Calculated properties

Nd1 Ni2 Si2(1 0 3) surface (I4/mmm) (outermost layer Ni, subsurface Si) was studied in DFT (r2SCAN), where its direction-averaged surface stress (tensile positive) equals 0.4 N/m.

Bi1 Sc1 Se3(1 0 -1) surface (P2_1/m) (outermost layer Se, subsurface Se and Sc) was studied in r2SCAN+rVV10, where its direction-averaged surface stress (tensile positive) equals 0.5 N/m.

The (101) surface of SrNi2Sb2 (I4/mmm) (ending in Sb over Ni) was studied in DFT (r2SCAN), where its direction-averaged surface stress (tensile positive) equals 1.6 N/m.

The (010) surface of EuNi5As3 (Cmcm) (ending in half a plane of Ni over 2 Ni and 3 As) was studied in DFT (r2SCAN), where its direction-averaged surface stress (tensile positive) equals -0.2 N/m.

Within DFT (r2SCAN), B2 Ba1 Rh2(1 0 1) surface (I4/mmm) (outermost layer B, subsurface Rh) is found to have a direction-averaged surface stress (tensile positive) of 0.0 N/m.

The (110) surface of L12 Pt3Ag (Pm-3m) (ending in half a plane of Pt over PtAg) was studied in DFT (r2SCAN), where its direction-averaged surface stress (tensile positive) equals 3.4 N/m.

As4 Ga2 Mg1 Si1(0 0 1) surface (I-42m) (outermost layer half a layer of Ga, subsurface 2 As) was studied in DFT (r2SCAN), where its direction-averaged surface stress (tensile positive) equals -0.1 N/m.

Within DFT (r2SCAN), B2 Ir2 Zn1(1 0 1) surface (I4/mmm) (outermost layer half a layer of Zn, subsurface B) is found to have a direction-averaged surface stress (tensile positive) of 3.3 N/m.

Within DFT (r2SCAN), Au2 Nb1(10-11) surface (P6/mmm) (outermost layer Au, subsurface Nb) is found to have a direction-averaged surface stress (tensile positive) of 2.8 N/m.

Within r2SCAN+rVV10, Bi2 Pd1 Rh1 Sr1(0 1 0) surface (P2_1/m) (outermost layer Bi2 Pd1 Rh1 Sr1, subsurface Bi2 Pd1 Rh1 Sr1) is found to have a direction-averaged surface stress (tensile positive) of 1.7 N/m.

Within DFT (r2SCAN), Dy1 In5 Rh1(1 1 2) surface (P4/mmm) (outermost layer 2 In, subsurface DyRhIn) is found to have a direction-averaged surface stress (tensile positive) of 1.9 N/m.

Gd5 Ru2(1 1 0) surface (C2/c) (outermost layer Gd, subsurface Ru) was studied in DFT (r2SCAN), where its direction-averaged surface stress (tensile positive) equals 0.7 N/m.

The (101) surface of Ta2Ge (I4/mcm) (ending in Ta over Ge) was studied in DFT (r2SCAN), where its direction-averaged surface stress (tensile positive) equals 1.5 N/m.

The (100) surface of Ti4VRh3 (I4/mmm) (ending in Ti4VRh3 over Ti4VRh3) was studied in DFT (r2SCAN), where its direction-averaged surface stress (tensile positive) equals 2.6 N/m.

The (10-11) surface of Zr5AlSn3 (P63/mcm) (ending in half a plane of Al over Zr) was studied in DFT (r2SCAN), where its direction-averaged surface stress (tensile positive) equals 1.8 N/m.

Within DFT (r2SCAN), the (010) surface of La2AgP2O (C2/m) (ending in La2AgP2O over La2AgP2O) is found to have a direction-averaged surface stress (tensile positive) of 1.2 N/m.